Simulation summary

crystal	symmetry	system	method	result
Ba3IrO6	#12	-	r2SCAN	D_calc 6.91 g/cm^3; energy relative to the most stable decomposition products -8 meV/atom; cohesion energy 5.24 eV per atom
AlB2-type ScB2	-	-	linear response in r²SCAN	electron-phonon coupling constant 0.32
Ga4GeSb2Te	#121	-	G₀W₀@r²SCAN (with r²SCAN's spin-orbit coupling added)	smallest direct bandgap in single-shot GW (G₀W₀) with spin–orbit effects 0.72 eV; calculated minimum direct gap minus fundamental gap from G0W0 with spin-orbit coupling 0.00 eV
SrAg2Bi2	P4/nmm	-	r2SCAN	D_calc 8.43 g/cm^3; cohesion energy 2.80 eV per atom; density of states at the Fermi level 0.27 per eV per atom
RbCu2VS4	#40	-	Boltzmann equation in r²SCAN	off-diagonal fraction κ_OD/κ_L at room temperature (BTE, r2SCAN) 12.00 %; κ_L,max/κ_L,min at room temperature (r2SCAN, BTE) 3.74; smallest principal value of the lattice thermal conductivity tensor at room temperature from the Boltzmann transport equation with r²SCAN 0.35 W m-1 K-1; mean phonon Γ/ω at room temperature (r2SCAN BTE) 3.40 %; avg. lattice thermal conductivity (LTC) at room temperature with the r2SCAN meta-GGA 0.80 W m-1 K-1
Mg2CdZn2Te5	#119	-	r2SCAN	net spin moment 0.0 Bohr magnetons per atom
InGa7N8	Cm	-	r2SCAN	net spin moment 0.0 Bohr magnetons per atom
LuYO2(O2)	P3m1	-	HSE06	E_f -2.9 eV per atom
MgZn2Se3	#9	-	an optimally tuned hybrid (PBE-based)	tuned SR EXX fraction 40.9 %; WF spread Ω for the orbital used to tune the hybrid 2.29 Å²
ordered Mg0.25Cd0.75Se	#121	carriers: holes	a model fitted to full electron-phonon transport (PBEsol, on bands fitted to HSE06's, with spin-orbit coupling)	maximum p-type power factor (direction-averaged, from a model fitted to full matrix elements) 8.9 μW/(cm K²)
Sc2Mo3O12	Pbcn	-	HSE06	V/N 18 Å³ per atom
ordered HgSe0.8S0.2	#156	-	r²SCAN+rVV10	D_calc 7.92 g/cm^3; energy relative to the most stable decomposition products 36 meV/atom; cohesion energy 1.97 eV per atom; density of states at the Fermi level 0.01 per eV per atom
Rb2TeO3	#12	-	HSE06, of the electrons alone, at long wavelengths	birefringence δ 0.040; refractive index n 1.590
PaSc3Ru3	#160	-	r2SCAN	D_calc 8.32 g/cm^3; energy relative to the most stable decomposition products 0 meV/atom; cohesion energy 5.95 eV per atom; density of states at the Fermi level 0.41 per eV per atom
Sc3TiN4	#65	-	phonons alone in r²SCAN, at 300 K	r2SCAN electron mean free path at room temperature, including any spin-orbit correction 11.8 nm; r2SCAN electron-phonon resistivity at room temperature, SOC-corrected where applicable 14.89 μΩ·cm
Sc2CdN	#59	-	r2SCAN	E_f -1.2 eV per atom
Cu2MgSiSe2S2	#5	-	r²SCAN+rVV10	D_calc 4.18 g/cm^3; energy relative to the most stable decomposition products 28 meV/atom; cohesion energy 4.04 eV per atom
La(CN2)F	Cmcm	-	optB86b-vdW	E_f -1.8 eV per atom
Nb4Ni5Sn5	I-4	-	r2SCAN	V/N 19 Å³ per atom
Fe5Co4Ge	#12	-	r2SCAN	modulus of elasticity in shear 109 GPa; Young's modulus E 274 GPa
half-Heusler HoPtBi	-	-	r2SCAN	E_f -1.2 eV per atom
CaAl2Sb2O7	#148	-	HSE06	E_f -2.4 eV per atom
TiCu4Ag	#216	-	r2SCAN	net spin moment 0.0 Bohr magnetons per atom
Na2SnF6	#136	-	r²SCAN0	ε_∞ 1.82; frequency of the softest optical mode at the Brillouin-zone center 39 cm⁻¹; wavenumber of the highest vibrational mode at the Brillouin zone center with TO–LO splitting 629 cm⁻¹